Computed values

* ZrAuAl [F4̄3m]: EAM (force field) elastic constant C11 74.92 GPa, elastic constant C12 74.06 GPa, elastic constant C44 -3.65 GPa
* Mg₂PbZnSe₄ [I4̄2m]: PET-MAD-S 1.6+D3(BJ) (machine-learned potential) elastic constant C11 64.29 GPa, elastic constant C12 39.16 GPa, elastic constant C13 40.11 GPa, elastic constant C33 38.43 GPa, elastic constant C44 11.57 GPa
* MgGe₃O₄ [I4mm]: rVV10 (remark: doubtful: the cell is unstable against strain in DFT) elastic constant C11 196.8 GPa, elastic constant C12 -16.09 GPa, elastic constant C13 14.83 GPa, elastic constant C33 30.63 GPa, elastic constant C44 0.71 GPa
* WGeSi [P6̄2m]: DFT-PBEsol (remark: doubtful: the cell is unstable against strain in DFT) elastic constant C11 196.4 GPa, elastic constant C12 227.1 GPa, elastic constant C13 113.2 GPa, elastic constant C33 245.4 GPa, elastic constant C44 -177.6 GPa